Simulation summary

Calculations on Sn₂PtS₂Se₄ [No. 8] with PBE+D3(BJ) yield a cell volume per atom of 23 Å^3/atom.

With PBEsol, we obtain for CrTaN₂ [No. 8] (remark: not the ground state) a D(E) averaged from about 0.2 eV below to about 0.2 eV above EF of 0.617 states/eV per atom, a mean carrier speed at the Fermi energy of 3.206 10⁵ m/s, a spin polarization near the Fermi level of 35.83 % and a largest single-site spin moment (m_max) of 1.563 Bohr magnetons.

When bulk AgCl (Fm-3m) is measured, the band gap is 3.2 eV (indirect). Calculations on AgCl (10-10) [No. 186] (t_film = 3.6 Å) with HSE06@PBE yield a calculated band-gap energy of 3.3 eV.

Calculations on a sheet of VSnSe₄ [No. 10] (thickness of 2 layers) with PBE+D3(BJ) yield an average nearest-neighbor distance ⟨dNN⟩ of 2.531 Å, a vertical distance between the top and bottom atoms of 8.980 Å and an average interlayer spacing of 5.827 Å.

Calculations on Si3Ge5 [P-43m] with rSCAN (remark: doubtful: it includes the strain energy of another functional's geometry) yield a formation enthalpy of 0.0 eV per atom.

With PBE+D3, we obtain for NaAgO (110) [No. 139] (t_film = 6.6 Å) (remark: doubtful: it includes the strain energy of another functional's geometry) a γ_surf of 0.6 J/m^2.

Measurements on W (Im-3m) find a mean surface energy of 2.8 J/m² (solid-vapor surface). With PBE, we obtain for the (110) surface of W [Im-3m] (4.5 Å film) a γ_surf of 3.1 J/m^2.

With r2SCAN, we obtain for a neutral titanium vacancy in TiC [No. 194] (32-atom simulation cell, C-rich chemical potentials) an E_f of 7.3 eV.

With PBEsol, we obtain for Lu (0001) [No. 194] (t_film = 10.7 Å) an average nearest-neighbor distance ⟨dNN⟩ of 3.307 Å, an extent of the slab's atomic coordinates along the surface normal of 7.974 Å and a min. internuclear distance of 3.307 Å.

Calculations on a sheet of SnZnSSe [No. 160] (thickness of 2 layers) with LDA (remark: doubtful) yield an E_vac − E_VBM of 5.2 eV.

With LDA, we obtain for a zirconium-for-strontium substitution in CaCu5-type SrCu₅ (doped with 16.7% zirconium) a D(E) averaged from about 0.4 eV below to about 0.4 eV above EF of 0.465 states/eV per atom.

Calculations on antifluorite Ir₂P (111) (t_film = 16.1 Å) with r2SCAN yield a work function of 5.0 eV.

Calculations on Si₂CGe (010) [No. 8] (t_film = 6.9 Å) with PBE (remark: doubtful: it includes the strain energy of another functional's geometry) yield a γ_surf of 0.7 J/m^2.

Calculations on a niobium-for-tin substitution in cubic BaSnO₃ (substituted fraction x = 1/7) with PBEsol yield a lattice constant a of 4.154 Å, a mean dopant–neighbour distance over the 6 closest atoms of 1.994 Å and a relative variation of the volume per atom of 1.395 %.

With PBEsol, we obtain for a neutral C vacancy (next to 3 Si and 1 Ta) in TaNbSi2C4 [P3m1] (32-atom cell) an average outward breathing displacement of the defect's nearest neighbours of -0.107 Å and a maximum displacement of a host atom from its unrelaxed position of 0.311 Å.

Calculations on a sheet of NiO₈ICl [No. 146] (1L) with r2SCAN yield a largest single-site spin moment (m_max) of 1.661 Bohr magnetons.

With PET-OMat-S (machine-learned potential), we obtain for TiVO₄ [No. 8] a cell volume per atom of 12 Å^3/atom.

Calculations on HfMoSi (010) [No. 62] (t_film = 5.2 Å) with PBEsol yield a D(E) averaged from about 0.2 eV below to about 0.2 eV above EF of 0.942 states/eV per atom.

Calculations on Li₂Ag₂Sn₂Sb₃As [No. 42] with PBE yield a cell volume per atom of 27 Å^3/atom.

With PET-OMAD-S (machine-learned potential), we obtain for Sn substituting for Sc in ScCu2InO4 [P-3m1] (1 in 4) a substitution energy E_sub of 6.0 eV.

With LDA, we obtain for BeZnO₂ (11-20) [No. 156] (t_film = 7.4 Å) a γ_surf of 1.2 J/m^2.

When TiSi2 (Fddd) is measured, the work function is 3.95 eV. Calculations on C49-TiSi₂ (001) (t_film = 3.5 Å) with LDA yield a work function of 4.5 eV.

Calculations on a neutral silicon-on-germanium antisite in Ge₃Si₃N₈ [No. 166] (relative to the pure elements, supercell of 28 atoms) with LDA yield an E_f of -2.6 eV.

With HSE06@PBE, we obtain for a (10-10) film of GaN (about 8 Å thick) a calculated direct band gap of 2.876 eV.

With PBEsol+D3, we obtain for a sheet of Ga₂TeSe [No. 164] (1L) a cleaving energy of 0.3 J/m^2.

With PBEsol+U, we obtain for HfTiO₄ (100) [No. 31] (t_film = 5.8 Å) a calculated direct band gap of 4.413 eV.

With HSE06, we obtain for ZrTiO₄ (001) [No. 13] (t_film = 10.2 Å) an E_vac − E_VBM of 7.1 eV.

With PBEsol, we obtain for a silicon-for-antimony substitution in CuPt-ordered In₂AsSb [No. 160] (substituted fraction x = 1/7) a lattice constant a of 4.414 Å, a cell length c of 21.87 Å, a mean dopant–neighbour distance over the 4 closest atoms of 2.566 Å and a relative variation of the volume per atom of -1.978 %.

With PBE, we obtain for a neutral silicon-on-germanium antisite (site 1 of 2) in Ge₃SiO₈ [No. 10] (relative to the pure elements, supercell of 48 atoms) (remark: doubtful) an E_f of -2.6 eV.

With PBEsol, we obtain for the (001) surface of Sr2CuO4 [I4/mmm] (18.3 Å film) a γ_surf of 0.6 J/m^2.

Calculations on Ga₃PAsSb [No. 8] with PBE yield a bulk modulus of 58 GPa.

Calculations on In₃GaN₄ [No. 186] with LDA yield a lattice constant a of 6.817 Å and a cell length c of 5.529 Å.